[DFT-PBE] TaWMo in P3m1, (11-20) surface, 9.1 Å film: γ_surf = 2.89 J/m2
[DFT-PBEsol] Ti2NbN3 in I4/mmm, (001) surface, 12.8 Å film: γ_surf = 1.57 J/m2
[PW91] rock-salt MgS(001) in #225, 13.1 Å slab (remark: doubtful: it includes the strain energy of another functional's geometry): γ_surf = 0.40 J/m2
[DFT-PBEsol] alpha-cristobalite SiO2(001) in #92, 8.8 Å slab: γ_surf = 2.05 J/m2 [expt.: SiO2 (amorphous): mean surface energy = 0.259 J/m² (296 K, surface enthalpy, dried precipitated silica gel, heat of solution calorimetry)]
[PET-OMat-S (machine-learned potential)] GaSb(110), 4.3 Å slab: γ_surf = 0.38 J/m2
[PET-OMAD-S+D3(BJ) (machine-learned potential)] Al3PAsSb(010) in #8, 4.1 Å slab: γ_surf = 0.89 J/m2
[DFT (LDA)] Heusler NbNi2Al(110), 6.3 Å slab (remark: doubtful: it includes the strain energy of another functional's geometry): γ_surf = 2.49 J/m2
[DFT-PBEsol] orthorhombic MgGeN2(100) in #33, 5.5 Å slab: γ_surf = 1.64 J/m2
[MACE-MPA-0 (machine-learned potential)] Li3Sb(110) in #225, 11.5 Å slab: γ_surf = 0.57 J/m2
[DFT (r2SCAN)] VCoB2(100) in #119, 4.4 Å slab: γ_surf = 3.91 J/m2
[PET-OMat-S (machine-learned potential)] ordered Ta0.5Nb0.5As0.5P0.5(010) in #44, 5.1 Å slab: γ_surf = 2.41 J/m2
[DFT-PBE] Pb3S2Se(11-20) in #164, 6.4 Å slab: γ_surf = 0.52 J/m2
[DFT-PBEsol] CoPtAl2(010) in #26, 15.5 Å slab: γ_surf = 2.17 J/m2
[optB86b-vdW] guanajuatite (Bi2Se3), (100) facet, 5.8 Å slab (remark: doubtful: it includes the strain energy of another functional's geometry): γ_surf = 0.25 J/m2
[PET-OMAD-S (machine-learned potential)] MgCdZn2S4 in R3m, (11-20) surface, 5.9 Å film: γ_surf = 0.48 J/m2
[rev-vdW-DF2] InAl2P3 in Cmc21, (100) surface, 6.0 Å film (remark: doubtful: it includes the strain energy of another functional's geometry): γ_surf = 1.00 J/m2
[PET-OMat-S (machine-learned potential)] CoNiSi4(100) in #12, 18.5 Å slab: γ_surf = 1.30 J/m2
[PET-MAD-S 1.6 (machine-learned potential)] W5Mo(010) in #65, 8.9 Å slab: γ_surf = 3.43 J/m2
[PW91] tetragonal SnP(100), 7.6 Å slab (remark: doubtful: it includes the strain energy of another functional's geometry): γ_surf = 0.54 J/m2
[DFT (r2SCAN)] monoclinic Cr3Te4(001), 18.4 Å slab (remark: doubtful: it includes the strain energy of another functional's geometry): γ_surf = 0.88 J/m2
[DFT (r2SCAN)] Mo in Im-3m, (110) surface, 11.1 Å film (remark: doubtful: it includes the strain energy of another functional's geometry): γ_surf = 3.05 J/m2 [expt.: Mo (bcc, Im-3m): mean surface energy = 2.2 J/m²]
[MS2] ordered K0.5Na0.5LiTe(110) in #51, 9.3 Å slab (remark: doubtful: it includes the strain energy of another functional's geometry): γ_surf = 0.34 J/m2
[r2SCAN+rVV10] Ga2Al3Sb5 in C2, (100) surface, 9.7 Å film (remark: doubtful: it includes the strain energy of another functional's geometry): γ_surf = 1.06 J/m2
[DFT-PBEsol] ordered Ga0.5Al0.5N(11-20) in #156, 9.5 Å slab (remark: doubtful: it includes the strain energy of another functional's geometry): γ_surf = 2.09 J/m2